Formula; Space group; Theory; Electronic DOS in a window of about ±0.2 eV centered on the Fermi energy [states/eV per atom]
orthorhombic Al2 Ir2 Nb3 Ni1 Zn1; Amm2; r2SCAN; 0.403